crystal & symmetry & case & functional & remark & result \\
\hline
Na₂Ga₂O₂SSe & Pm & biaxially strained by -2% in the (001) plane & r2SCAN & - & energy relative to the unstrained structure 4.835 meV/atom; mean in-plane stress σ_∥ (positive = tensile) -2.063 GPa \\
La₂AgAuIn₂Ga₄ & C2 & +1.6% equibiaxial strain in (001), other strain components zero & PET-OMat-S (machine-learned potential) & - & energy relative to the unstrained structure 5.696 meV/atom; mean in-plane stress σ_∥ (positive = tensile) 2.410 GPa \\
CaO₂ & C2/c & biaxially strained by -1.5% in the (001) plane & r2SCAN & - & energy relative to the unstrained structure 4.078 meV/atom; mean in-plane stress σ_∥ (positive = tensile) -3.176 GPa \\
Zr2CoNi & P21/m & -1% biaxial strain in the (001) plane & EAM (force field) & doubtful: it relaxed to a cell whose proportions differ from the given one's by over 8% & energy relative to the unstrained structure 1.281 meV/atom; mean in-plane stress σ_∥ (positive = tensile) -1.285 GPa \\
GaAl₂P₂Sb & I4̄m2 & biaxially strained by +2% in the (001) plane & r2SCAN & - & energy relative to the unstrained structure 6.629 meV/atom; mean in-plane stress σ_∥ (positive = tensile) 2.265 GPa \\
PtSeSO₈ & Cm & biaxially strained by -1.6% in the (010) plane & rVV10 & - & energy relative to the unstrained structure 1.143 meV/atom; mean in-plane stress σ_∥ (positive = tensile) -0.847 GPa \\
Al₄NAs₃ & Amm2 & biaxially strained by +1% in the (010) plane & HSE06 & - & energy relative to the unstrained structure 2.005 meV/atom; mean in-plane stress σ_∥ (positive = tensile) 1.661 GPa \\
SrMgAg₅ & I4̄m2 & uniaxially strained by +1.5% along [001], zero transverse strain & PET-OMAD-S (machine-learned potential) & - & energy relative to the unstrained structure 1.667 meV/atom; uniaxial stress (+ tensile, − compressive) 1.726 GPa \\